We ran rev-vdW-DF2 on the reaction Me-amd* + HI* → HMe-amd* + I* on Cu(111) (HMe-amd: N,N'-dimethylacetamidine, Me-amd: N,N'-dimethylacetamidinate) (remark: this method missed its lab check; no saddle, as the path falls straight to the products) and found that its ΔE_max of the proposed path vs. separately adsorbed reactants is 0.00 eV.